| compound | symmetry | method | energy spacing of the two uppermost valence bands [eV] |
|---|---|---|---|
| barium tungstate-II | - | r2SCAN | 0.00 |
| RhSbF6 | Fm-3m | r2SCAN | 0.00 |
| CuMg2GaSe4 | I-42m, #121 | r2SCAN | 0.01 |
| RbSmCdSe3 | Cmcm, #63 | r2SCAN+rVV10 | 0.00 |
| LiBeAs | P4/nmm, #129 | r2SCAN | 0.00 |
| Tl2Pt3SnS6 | P-3m1, #164 | r2SCAN | 0.00 |
| C14H17ClN2 | P-1 | r2SCAN+rVV10 | 0.03 |
| Au2B2Se3S | C2, #5 | r2SCAN | 0.46 |
| K2PO4 | P21/c | r2SCAN | 0.00 |
| Cd2GeO4 | Fddd | r2SCAN | 0.00 |
| La2SiCl2 | R-3m, #166 | r2SCAN+rVV10 | 0.00 |
| tin ditelluride | Ibam, #72 | r2SCAN+rVV10 | 0.00 |